{"compound": "C₄MnSc₂Ta", "space_group": "P6₃/mmc", "method": "r2SCAN", "crystal density [g/cm^3]": 6.96, "crystal binding energy relative to isolated atoms [eV atom⁻¹]": 6.84, "N(E_F) [per eV per atom]": 0.195}
{"compound": "N₈ScSi₂Ti₄", "space_group": "R-3m", "method": "r2SCAN", "minimum plasma energy over polarizations [eV]": 0.11, "ratio of the two largest principal plasma energies (smaller/larger)": 1, "integrated solar absorptance A_sol of an optically flat surface [%]": 52, "light transmittance τ_v of a layer of thickness 200 nm under daylight illumination [%]": 2, "Q_LSP (−ε′/ε″) at 555 nm": 0.00, "reflectivity R(λ = 555 nm) [%]": 15}
{"compound": "SiO2", "space_group": "Pm", "system": "(010) surface", "method": "r2SCAN", "VBM depth below vacuum [eV]": 7.09, "experiment": "SiO2 (amorphous): ionisation energy = 9.4 eV"}
{"compound": "Ga₂MgN₂", "space_group": "R-3m", "method": "HSE06", "calculated min. direct gap [eV]": 2.76}
{"compound": "SiSn", "space_group": "F-43m", "method": "HSE06", "calculated band gap [eV]": 1.06}
{"compound": "AgKO₁₄Si₄Ta₂", "space_group": "P2₁", "method": "r2SCAN", "incompressibility [GPa]": 90}
{"compound": "BiGeMnO₅", "space_group": "Pbam", "method": "r²SCAN+U", "V/N [Å^3/atom]": 11.9}
{"compound": "Ba₆Ga₂O", "space_group": "P2₁/c", "method": "r2SCAN", "crystal density [g/cm^3]": 4.67, "ΔE vs. competing phases [meV/atom]": 21, "crystal binding energy relative to isolated atoms [eV atom⁻¹]": 3.13, "N(E_F) [per eV per atom]": 0.76}